Q: What does LAK on r2SCAN geometries give for an O atom (bonded to 2 In, 1 Ga and 1 Zn; 3.40 Å from the defect) at an O vacancy (charge 0; the missing O was bonded to 1 In and 2 Zn; nearest metals Zn at 1.8 Å, In at 1.8 Å, Zn at 1.8 Å, In at 3.4 Å and In at 3.4 Å) in amorphous In-Ga-Zn oxide (In:Ga:Zn = 1:3:2) (remark: such values missed their lab check; a learned potential made the glass)?
A: The ¹⁷O quadrupolar coupling constant C_Q is -2.32 MHz.